| compound | space group | system | functional | theoretical bandgap energy [eV] |
|---|---|---|---|---|
| zinc silicon nitride (ZnSiN2) | No. 166 | +1% axial strain in the [11-20] direction | DFT-HSE06 | 3.58 |
| scandium rhodium selenide ScRhSe | No. 216 | - | r2SCAN0 | 0.92 |